First-principles data

Calculations on Ni substituting for Al at the Σ3 (112)[1-10] symmetric tilt grain boundary in L12 Al3Sc (substituting on the most open Al site, one solute atom per 1.64 nm²) with r²SCAN (remark: not checked against measurements) yield an impurity segregation energy with respect to a substitutional lattice site in bulk Al3Sc (negative if bound) of 0.36 eV.